Ti8Fe6CoIr (space group I4/mmm) was studied in PET-OMat-S (machine-learned potential), where its energy of formation equals -0.48 eV per atom.